Compound & Space group & System & Method & Result & expt. \\
\hline
C$_4$H$_4$BBr & P2$_1$2$_1$2, orthorhombic & - & derived from the Bethe-Salpeter equation (on r2SCAN's bands) and from G0W0 with the Bethe-Salpeter equation (from r2SCAN) & surplus of the singlet's energy over twice the triplet's 0.07 eV; energy of the lowest triplet exciton 1.02 eV & - \\
Ga$_2$S$_3$ & R$\bar{3}$m, rhombohedral & - & DFT-HSE06 & computed least direct gap 1.37 eV; computed band gap with spin-orbit coupling 0.88 eV & Ga2S3 (Cc): band gap 3.2 eV, band gap 2.8 eV \\
Al$_4$SnGeSb$_4$ & R3m, rhombohedral & temperature: 300 & r2SCAN+rVV10 & lattice thermal conductivity in its best direction at 300 K by the Boltzmann equation in r2SCAN 38.24 W/(m K); mean lattice thermal conductivity with one isotope of each element at 300 K by the Boltzmann equation in r2SCAN 35.66 W/(m K); share of the heat-carrying phonons' scattering that is by four-phonon collisions at 300 K by the Boltzmann equation in r2SCAN 18.5 %; free path beyond which half of the heat is carried at 300 K by the Boltzmann equation in r2SCAN 482.0 nm; lattice thermal conductivity along a at 300 K by the Boltzmann equation in r2SCAN 38.24 W/(m K); lattice thermal conductivity along b at 300 K by the Boltzmann equation in r2SCAN 38.24 W/(m K) & - \\
BaI$_2$ & Pa$\bar{3}$, cubic & temperature: 600, bands: hse06, doping: 21 & Boltzmann transport at a constant relaxation time (r2SCAN's bands fitted to HSE06's, with spin-orbit coupling) & Seebeck coefficient with 10²¹ holes per cm³ at 600 K from the bands alone 121 μV/K; conductivity mass with 10²¹ holes per cm³ at 600 K 3.44 mₑ; complexity factor with 10²¹ holes per cm³ at 600 K 0.5; peak power factor with holes at 600 K for 10 fs 13.8 μW/(cm K²); peak power factor with holes at 600 K for 10 fs along the best axis 13.8 μW/(cm K²); ratio of the best axis's peak power factor with holes at 600 K to the worst axis's at that doping 1.0 & - \\
CuCdBeGaTe$_4$ & I$\bar{4}$, tetragonal & temperature: 300 & Boltzmann equation in PET-MAD, on a structure that the potential relaxed and DFT didn't & mean lattice thermal conductivity at 300 K by the Boltzmann equation in a learned potential 7.33 W/(m K); lattice thermal conductivity in its best direction at 300 K by the Boltzmann equation in a learned potential 7.62 W/(m K); lattice thermal conductivity in its worst direction at 300 K by the Boltzmann equation in a learned potential 6.76 W/(m K); ratio of the best direction's lattice thermal conductivity to the worst's at 300 K by the Boltzmann equation in a learned potential 1.13; mean lattice thermal conductivity with one isotope of each element at 300 K by the Boltzmann equation in a learned potential 7.49 W/(m K); mean width of the phonons, as a share of their frequency, at 300 K by the Boltzmann equation in a learned potential 1.11 % & - \\
TlTe3 & Im-3m & - & r2SCAN+rVV10 & net magnetic moment 0.00 μB/atom & - \\
Sr2SiO4 & C2/c & - & DFT-r2SCAN & shear modulus 45 GPa; Young's modulus 116 GPa & - \\
LiBiSiS$_4$ & P4/nbm, tetragonal & - & DFT-HSE06 & computed least direct gap 2.01 eV & - \\
SnGeS2 & R3m & - & DFT-r2SCAN & volume 27.5 Å³/atom & - \\
CuMoO$_4$ & Cm, monoclinic & - & DFT-HSE06 & computed band gap 3.12 eV & - \\
Y3ScO6 & R-3 & - & DFT-HSE06 & lattice thermal conductivity in its best direction at 300 K by the Boltzmann equation in HSE06 12.59 W/(m K) & - \\
MnCrSe$_2$ & C2/m, monoclinic & - & DFT-r2SCAN & shear modulus 31 GPa; Young's modulus 80 GPa & - \\
La2P3N7 & P-421m & - & DFT-r2SCAN & formation energy -1.24 eV/atom & - \\
MnHf$_2$S$_4$ & Fd$\bar{3}$m, cubic & - & DFT-r2SCAN & shear modulus 25 GPa; Young's modulus 69 GPa & - \\
CsFeO2 & Fd-3m & - & r2SCAN+U & net magnetic moment 0.00 μB/atom & - \\
NbO & Pm$\bar{3}$m, cubic & - & Meep, on r2SCAN & wire-grid extinction ratio at 248 nm 23.5 dB; wire-grid transmittance at 248 nm 44 % & - \\
MgCdS$_2$(100) slab & P$\bar{4}$m2, tetragonal & - & DFT-r2SCAN & surface energy 0.57 J/m2 & - \\
Ti2GaC MAX phase & P63/mmc & spin-orbit: if heavy & phonons alone in r2SCAN, at 300 K & phonon-limited resistivity at 300 K in r2SCAN, with any correction for spin-orbit coupling 14.70 μΩ cm; mean free path of electrons at 300 K in r2SCAN, with any correction for spin-orbit coupling 11.7 nm & - \\
HfRhBi & F$\bar{4}$3m, cubic & - & Meep, on r2SCAN+rVV10 with the gap of HSE06 & wire-grid extinction ratio at 365 nm 56.8 dB; wire-grid transmittance at 365 nm 57 % & - \\
AuSr$_2$Te & R$\bar{3}$m, rhombohedral & (10$\bar{1}$1)-oriented surface & r2SCAN+rVV10 & surface energy 0.66 J/m2 & - \\
HfGeTe & P4/nmm, tetragonal & - & DFT-r2SCAN & phonon-limited resistivity at 300 K along the best direction in r2SCAN 11.24 μΩ cm; ratio of the highest to the lowest resistivity by direction in r2SCAN 16.66; phonon-limited resistivity at 77 K by Ziman's formula in r2SCAN 2.35 μΩ cm; rise of the phonon-limited resistivity with temperature at 300 K in r2SCAN 0.366 % per K; Drude lifetime of the electrons at 300 K in r2SCAN 22.1 fs; plasma energy in r2SCAN 3.68 eV & - \\
Cs4BaSr3As4O12 & P1 & - & DFT-r2SCAN & shear modulus 10 GPa; Young's modulus 25 GPa & - \\
TlPb$_2$ & P$\bar{3}$m1, trigonal & - & DFT-PBEsol & shear modulus 11 GPa; Young's modulus 29 GPa & - \\
In$_2$TiS$_5$(010) slab & C2/m, monoclinic & - & r2SCAN+rVV10 & surface energy 0.47 J/m2 & - \\
spinel MgNi$_2$O$_4$(211) slab & - & - & DFT-r2SCAN & surface energy 1.44 J/m2 & - \\
MgZnCl$_4$ & P2/m, monoclinic & - & DFT-r2SCAN & bulk modulus 17 GPa & - \\
LiZn$_3$ & Pnma, orthorhombic & - & DFT-r2SCAN & net magnetic moment 0.00 μB/atom & - \\
Cu$_2$GaAlS$_4$ & I$\bar{4}$, tetragonal & - & r2SCAN with the gap of HSE06, with independent particles & film's extinction coefficient k at 193 nm 1.02; film's refractive index n at 193 nm 2.60 & - \\
SiC & P$\bar{3}$m1, trigonal & - & DFT-HSE06 & computed least direct gap 2.83 eV & SiC (cubic, F-43m): smallest direct gap 6.0 eV (300 K) \\
Mn$_2$Al$_3$Ge & C2, monoclinic & double counting: fixed, bands: r2scan, kelvin: 600 & r2SCAN+DMFT at 600 K with a fixed double counting & resistivity's change with a tenth of the assumed scattering rate 2 %; paramagnet's electronic thermal conductivity at 600 K by DMFT 5.2 W/(m K) & - \\
Tl$_3$AsTe$_3$(201) slab & P2$_1$3, cubic & - & r2SCAN+rVV10 & surface energy 0.35 J/m2 & - \\
Sb$_2$TeSe$_2$ & R3m, rhombohedral & - & r2SCAN+rVV10 & density 6.05 g/cm³; energy above competing phases 9 meV/atom; cohesive energy 2.93 eV/atom & - \\